Simulation summary

A substitutional vanadium impurity at the Hf site in HfZr2SnSe8 in P-3m1 (substituted fraction x = 1/4) was studied in optB88-vdW (remark: doubtful: it includes the strain energy of another functional's geometry), where its substitutional energy equals 2.62 eV. The (110) surface of MnPdGa2 in P4/mmm (5.9 Å thick film) was studied in DFT (PBEsol), where its mean nearest-neighbour distance equals 2.610 Å, its separation of the film's two opposite outermost atomic planes equals 4.204 Å and its separation of the closest pair of atoms equals 2.592 Å. Within PET-OMat-S (machine-learned potential), N substituting for C in γ-MoC in P-6m2 (1 in 18) is found to have a substitutional energy of -0.98 eV. A nanosheet of HfV2SnS8 in Pm (layer count 2) was studied in rev-vdW-DF2, where its calculated energy gap equals 0.00 eV. Pb substituting for In in InGa2N3 in Pmn21 (1 in 4) was studied in SevenNet-0 (machine-learned potential), where its substitutional energy equals 1.68 eV. Hf2Zr2Ir2CoNi in P-4m2 was studied in SevenNet-l3i5 (machine-learned potential), where its cell volume per atom equals 17.2 Å³ per atom. Within HSE06 hybrid DFT, a substitutional Ge impurity at the O site (Ge(O)) in GdVO4 in I4_1/amd (substituted fraction x = 1/24) is found to have a calculated E_LUMO − E_HOMO of 1.637 eV, a net spin magnetisation per cell of 44 Bohr magnetons and a largest local spin magnetic moment μ_spin of 6.953 Bohr magnetons. A neutral vacancy on the Se sublattice (V(Se)) (site 1 of 3) in HfPt2S3Se3 in P3m1 (36-atom supercell, referenced to the pure elements) was studied in rVV10, where its E_form equals 1.87 eV. Pd3B in P6322 was studied in DFT-LDA, where its electronic density of states near the Fermi level (within about 0.4 eV) equals 0.375 states/eV per atom. Within HSE06 hybrid DFT, a substitutional Cl impurity at the S site (Cl(S)) (site 2 of 5) in a sheet of ZrSn4S10 (substituted fraction x = 1/20) (remark: doubtful: it includes the strain energy of another functional's geometry) is found to have a substitutional energy of -0.44 eV. IrPt3 in Pm-3m was studied in DFT (PBEsol), where its ΔHf equals 0.08 eV atom⁻¹. A neutral Mg vacancy in MgIn2VO6 in R3 (40-atom cell, from the pure elements) was studied in N12 (remark: doubtful: it includes the strain energy of another functional's geometry), where its E_form equals 4.20 eV. The (001) surface of LuBiO4 in P2/c (10.8 Å film) was studied in DFT (PBEsol), where its calculated energy gap equals 0.91 eV. The (110) surface of In2AlP3 in Cmc21 (11.9 Å film) was studied in r²SCAN+rVV10, where its ionization potential (IP) equals 5.66 eV. Within r2SCAN meta-GGA, Sb substituting for Pb (site 1 of 2) in KNaPb2Br6 in R3 (1 in 6) is found to have a calculated largest eigenvalue gap in the neighborhood of the Fermi level of 1.980 eV and a calculated E_LUMO − E_HOMO of 0.000 eV. Within r2SCAN meta-GGA, a neutral Zn-on-Sn antisite in ZnSnSi2O7 in C2/c (44-atom cell) is found to have a net spin magnetisation per cell of 2 Bohr magnetons and a largest local spin magnetic moment μ_spin of 0.253 Bohr magnetons.